Crystal  System  Theory  Remark  Energy barrier measured from the isolated adsorbed reactants [eV]
reaction MoOCl4* + Si* → MoOCl3* + SiCl* on the Mo(321) surface  -  r²SCAN+rVV10//rev-vdW-DF2  the same calculation in rev-vdW-DF2 missed its lab check; close to its periodic image, so may depend on the cell's size; only an estimate, as no saddle converged; further bonds break past the saddle  0.30
reaction IrCl(CO)3* + Zn* → Ir(CO)3* + ZnCl* on the Ir(111) surface  -  RPBE//rev-vdW-DF2  a lower minimum lies just before the saddle; the top lies below the separated reactants or products  -0.20
cyclo[CCH(O)CHCHCH](ads) + O(ads) → cyclo[CCCH(O)CHCH](ads) + OH(ads) on Ru(10-15)  -  r²SCAN+rVV10//rev-vdW-DF2  the same calculation in rev-vdW-DF2 missed its lab check  1.56
the reaction H2O* + Cl* → HCl* + OH* on Co/Si-terminated CoSi2(110)  -  optB88-vdW//rev-vdW-DF2  the same calculation in rev-vdW-DF2 missed its lab check  0.32
reaction SiN(CH3)2* + H* → HN(CH3)2* + Si* on Si-terminated C49-TiSi2(021) (axes a < c < b)  -  optB88-vdW//rev-vdW-DF2  the same calculation in rev-vdW-DF2 missed its lab check; the saddle is only one stage's, and another may be higher; DFT didn't follow the whole path  1.27
elementary step Al(N(CH3)2)2* + RuCl2(CO)3* → Al(N(CH3)2)2Cl* + RuCl(CO)3* over RuAl(100) with Al termination  -  r²SCAN+rVV10//rev-vdW-DF2  the same calculation in rev-vdW-DF2 missed its lab check; close to its periodic image, so may depend on the cell's size; a lower path, on which other bonds change too, may exist; a lower minimum lies just before the saddle  0.13
the reaction H2* + I* → HI* + H* on Al-terminated Al3Ta(110)  -  optB88-vdW//rev-vdW-DF2  the same calculation in rev-vdW-DF2 missed its lab check  1.62
surface reaction SiCl* + H* → HCl* + Si* on the Co/Si-terminated CoSi(100) surface  -  rev-vdW-DF2  this method missed its lab check  1.04
AlH(CH3)2Cl* + Rh(PF3)2* -> Al(CH3)2Cl* + RhH(PF3)2* on Al/Rh-terminated RhAl (110)  -  RPBE//rev-vdW-DF2  a bond is so stretched that an adsorbate may be little more than its pieces; the barrier may be far too high, as the path may not begin at the reactant's lowest pose; only an estimate, as no saddle converged  1.80
elementary step Cu(acac)2* + H* → Cu(acac)* + acacH* over Cu(111)  Hacac: acetylacetone (enol), acac: acetylacetonate  optB88-vdW//rev-vdW-DF2  the same calculation in rev-vdW-DF2 missed its lab check; the saddle is only one stage's, and another may be higher; DFT didn't follow the whole path  0.69
surface reaction between Al(CH3)3Cl* and Rh(PF3)2* giving Rh(CH3)(PF3)2* and Al(CH3)2Cl* on rhodium (111)  -  rev-vdW-DF2  this method missed its lab check; a pose with a barely broken bond is lower; a lower path, on which other bonds change too, may exist; only an estimate, as no saddle converged  0.40
elementary reaction Ta(CH3)(NH)Cl2* + H* → Ta(NH)Cl2* + CH4* on ε-TaN(10-11) with N termination  -  optB88-vdW//rev-vdW-DF2  the same calculation in rev-vdW-DF2 missed its lab check; the barrier may be far too high, as the path may not begin at the reactant's lowest pose  1.55
the reaction Ti(N(CH3)2)2Cl* + AlH(CH3)2Cl* → TiH(N(CH3)2)2Cl* + Al(CH3)2Cl* on Al-terminated Al3Ti(110)  -  rev-vdW-DF2  this method missed its lab check; only an estimate, as no saddle converged  0.40
elementary step MoCl5(ads) + Si(ads) → MoCl4(ads) + SiCl(ads) on the Si-terminated (110) surface of Mo3Si  -  rev-vdW-DF2  this method missed its lab check; a lower path, on which other bonds change too, may exist  0.68
surface reaction Al(CH3CH(CH2)CH3)2(ads) + NiCl2(ads) → Al(CH3CH(CH2)CH3)2Cl(ads) + NiCl(ads) on Al/Ni-terminated NiAl(110)  -  optB88-vdW//rev-vdW-DF2  the same calculation in rev-vdW-DF2 missed its lab check; the saddle has no imaginary mode on a rigid slab  0.40
MoI4* + H* -> MoI3* + HI* step on the Si-terminated Mo5Si3(110) slab  -  rev-vdW-DF2  this method missed its lab check; only an estimate, as no saddle converged  1.38